Calculated properties

r²SCAN gives ScTi2N3 (space group Immm, #71) (wavelength: 633, thickness: 10) an a* (+ red, − green) of 37, a color coordinate b* of 33, a C*_ab of 50, a planar-surface α_s of 35 %, a daylight transmittance at a film thickness of 10 nm of 81 % and a width of the photon-energy range with indefinite permittivity of 0.00 eV.

HSE06, as a correction to r2SCAN+rVV10 predicts that HgAu2GeTe2Se2(0 0 1) surface (space group C2, #5) (remark: about 0.5 eV more on a face of like energy) has a HSE06 ionization potential of 5.52 eV and an EA (HSE06, most stable surface) of 3.96 eV.

r²SCAN gives Nb3Sb2Te5(2 1 1) surface (space group P4_2/mnm, #136) an electron work function of 4.64 eV.

the study of doping limits (r2SCAN+rVV10, against HSE06's band edges) gives In3GaSb4 (space group I-42m, #121) an n-type doping limit below the conduction band minimum of -0.60 eV, a p-type doping limit above the VBM of -0.73 eV and a lower of the two doping limits, each measured into the gap from its band edge of -0.73 eV.

HSE06 predicts that AgZn2InTe4 (space group I-4, #82) has a calculated energy gap of 1.29 eV.

HSE06 gives TiNbSbO6 (space group P-1, #2) a formation enthalpy of -2.49 eV atom⁻¹.

r²SCAN gives LiBaBS3 (space group P21/c) a formation enthalpy of -1.50 eV atom⁻¹.

an estimate of Ce³⁺'s light (r2SCAN+U ΔSCF and a learned potential's force constants, scaled to measurement) predicts that calcium ferrite-type CaAl2O4 (space group Pnma) has an estimated Ce³⁺ 5d→4f emission energy of 2.29 eV.

the study of a defect in HSE06 (with r2SCAN's lattice and size correction) gives As on Ti's site in BaSr3Ti4O12 (space group I4mm) a HSE06 defect acceptor level above the VBM of 3.05 eV, a HSE06-calculated depth ΔE of the deepest defect level from the closer of E_c and E_v of 0.42 eV and an E_C − E_D for As (HSE06) of 0.42 eV.

r²SCAN predicts that cubic perovskite BaBiO3(3 1 0) surface (remark: perhaps lowered by a distortion) has an E_surf of 0.55 J/m^2.

HSE06 with spin-orbit coupling where it matters, averaged at 300 K, over all directions predicts that Mg2Ge2AsP3 (space group C2, #5) has an average effective mass of holes with the HSE06 hybrid functional of 0.44 m_e.

r2SCAN+rVV10 gives La6GaSi2 (space group Immm, #71) a crystal density of 5.94 g/cm3, a decomposition energy ΔE_d (compound minus competing phases) of 28 meV/atom, a cohesive energy per atom of 4.78 eV atom⁻¹ and a N(E_F) of 0.79 per eV per atom.